Computed values

Na5CuSb2 in R-3m by r²SCAN+D3(BJ) -> formation energy -0.45 eV/atom
HfNi2Si2 in I4/mmm by r²SCAN -> lattice constant a 3.724 Å, lattice constant c 9.621 Å, density 8.762 g/cm³, mean distance to the nearest neighbour 2.371 Å
BaTlSCl in R3m by rVV10 -> highest zone-centre vibration of the computed cell 205.1 cm⁻¹
Nb4Mo3Ni in Pmmm by LDA -> density of states within about 0.2 eV of the Fermi level 0.944 states/eV per atom
ZrTa2C in Cmmm by GGA-PBEsol -> lowest optical phonon at the zone centre (negative if imaginary) 113.4 cm⁻¹
SrRhF6 in R-3 by r²SCAN+rVV10 -> volume 14.7 Å³/atom
ordered Cs0.5Rb0.5GeF3 in Pm, lattice parameters set to CsKGe2F6 values by HSE -> theoretical band gap 4.91 eV
alpha-stannous sulfide in Pnma, under uniaxial strain of -2.25% in the [010] direction, other dimensions fixed by PET-MAD-S 1.6 (machine-learned potential) -> lowest optical phonon at the zone centre (negative if imaginary) 33.40 cm⁻¹
ordered Mg0.875Cd0.125O in Cmmm, lattice parameters set to Mg7ZnO8 values by DD-r²SCANH -> theoretical smallest direct gap 7.261 eV
NaBaAgGeSe4 in I-4 by HISS -> theoretical smallest direct gap 2.378 eV, hole mass (harmonic mean over directions) 0.816 m_e
PtCu3 in C2/m by r²SCAN+SOC -> theoretical band gap 0.00 eV; vs measured: PtCu3 (disordered fcc (A1), Fm-3m): band gap = 0 eV (metallic, no gap)
Mg3Zn4O7 in R3m, +1% (0001) biaxial strain by r²SCAN+D3(BJ)-ATM -> mean electronic relative permittivity 3.634, long-wavelength refractive index (mean over directions) 1.906